{"formula": "W₃VSe₈", "sg": "P-6m2, hexagonal", "case": "-1.6% biaxial strain in the (10-10) plane", "xc": "rev-vdW-DF2", "mean density of states in a window of roughly ±0.4 eV centred on EF [states/eV per atom]": 0.208, "spin polarisation in the vicinity of the Fermi level [%]": -10.71, "maximum spin magnetic moment on a single atom [Bohr magnetons]": 0.795, "E_strain [meV per atom]": 4.201, "⟨σ∥⟩ (tension positive) [GPa]": -2.043}
{"formula": "SnCu3O4", "sg": "Amm2", "xc": "r2SCAN", "mean density of states in a window of roughly ±0.4 eV centred on EF [states/eV per atom]": 0.539}
{"formula": "Zr₃Sb", "sg": "I-4, tetragonal", "xc": "r2SCAN", "mean density of states in a window of roughly ±0.4 eV centred on EF [states/eV per atom]": 0.761}
{"formula": "Co₆GaAl₅", "sg": "Cmmm, orthorhombic", "case": "+1% biaxial strain in the (001) plane, other dimensions held", "xc": "HISS", "mean density of states in a window of roughly ±0.4 eV centred on EF [states/eV per atom]": 0.247}
{"formula": "Mo₆C₅", "sg": "C2/m, monoclinic", "xc": "SG4", "mean density of states in a window of roughly ±0.4 eV centred on EF [states/eV per atom]": 0.580}
{"formula": "Sr₄In₂N", "sg": "I4₁/amd, tetragonal", "xc": "BLYP", "mean density of states in a window of roughly ±0.4 eV centred on EF [states/eV per atom]": 0.471}
{"formula": "delta-dinickel silicide", "case": "-0.75% biaxial strain in the (100) plane", "xc": "HSE06", "mean density of states in a window of roughly ±0.4 eV centred on EF [states/eV per atom]": 0.256, "E_strain [meV per atom]": 0.955, "⟨σ∥⟩ (tension positive) [GPa]": -2.107}
{"formula": "Mo₅Ge₃", "sg": "I4/mcm, tetragonal", "case": "-1.5% uniaxial strain along [001]", "xc": "r2SCAN", "mean density of states in a window of roughly ±0.4 eV centred on EF [states/eV per atom]": 0.616, "E_strain [meV per atom]": 3.307, "uniaxial stress (tension positive) [GPa]": -4.768}
{"formula": "γ-Ti3O5", "sg": "C2/c", "xc": "WC", "mean density of states in a window of roughly ±0.4 eV centred on EF [states/eV per atom]": 0.720}
{"formula": "Cu2MgSnS3Se", "sg": "Cc", "case": "on the lattice of Cu2CdSnS3Se", "xc": "PBEsol", "mean density of states in a window of roughly ±0.4 eV centred on EF [states/eV per atom]": 0.351}
{"formula": "Ba₃Bi₂O₇", "sg": "I4/mmm, tetragonal", "case": "+3% biaxial strain in the (001) plane", "xc": "SCAN+rVV10", "mean density of states in a window of roughly ±0.4 eV centred on EF [states/eV per atom]": 0.148}
{"formula": "Pd4NiAuIn6", "sg": "I4/mmm", "xc": "HSEsol", "mean density of states in a window of roughly ±0.4 eV centred on EF [states/eV per atom]": 0.224}
{"formula": "Ta₇Pt₆", "sg": "R-3m, rhombohedral", "case": "-1.5% uniaxial strain along [11-20], other dimensions held", "xc": "r2SCAN", "mean density of states in a window of roughly ±0.4 eV centred on EF [states/eV per atom]": 0.640, "E_strain [meV per atom]": 6.089, "uniaxial stress (tension positive) [GPa]": -7.981}
{"formula": "Ti₂TaMo₅", "sg": "P4₂/mmc, tetragonal", "xc": "LDA", "mean density of states in a window of roughly ±0.4 eV centred on EF [states/eV per atom]": 1.051}
{"formula": "Pd₁₂AuSn₃", "sg": "P4/mmm, tetragonal", "case": "+2% uniaxial strain along [001]", "xc": "PBEsol", "mean density of states in a window of roughly ±0.4 eV centred on EF [states/eV per atom]": 0.739, "E_strain [meV per atom]": 1.729, "uniaxial stress (tension positive) [GPa]": 1.963}
{"formula": "Ge3Bi2Te6", "sg": "R3m", "case": "+1.5% uniaxial strain along [11-20]", "xc": "r²SCAN+rVV10", "mean density of states in a window of roughly ±0.4 eV centred on EF [states/eV per atom]": 0.221, "E_strain [meV per atom]": 0.978, "uniaxial stress (tension positive) [GPa]": 0.719}